Computed values

tetragonal PbAl (space group P4/mmm) / PBE (remark: doubtful: the cell and its end members may not have kept one structure) / mixing energy relative to Pb and Al in the Fm-3m structure: 290.5 meV atom⁻¹